MACE-MPA-0 (machine-learned potential) gives HgZnSe2 [R3m] (remark: without LO-TO splitting) an ω_max(Γ) of 208 cm-1.
r2SCAN predicts that Nb2W5 [R-3m] (+1% biaxial strain in the (0001) plane, other dimensions held) has a density of states N(E) averaged over approximately EF ± 0.2 eV of 0.376 states/eV per atom, an E_strained − E_unstrained of 6.187 meV per atom and a mean in-plane stress σ∥ (positive = tensile) of 5.940 GPa.
PET-MAD-S 1.6 (machine-learned potential) predicts that Sn2Ge2Te5Se3 [P1] has a G_Hill of 10.14 GPa, a VRH-averaged elastic modulus E of 26.17 GPa, a largest normal-mode wavenumber at the simulation cell's Brillouin-zone center of 276.3 cm-1, a ΔH_mix relative to SnGeSe4 (P-42c) and SnGeTe4 (P-42c) of 3.745 meV per atom, a VRH Poisson's ratio of 0.291 and a longitudinal wave speed cL in a polycrystal of 2.588 km s⁻¹.
PBEsol predicts that Ba3FeNb2O9 [P-3m1] has a total magnetic moment per atom of 0.3 μB/atom.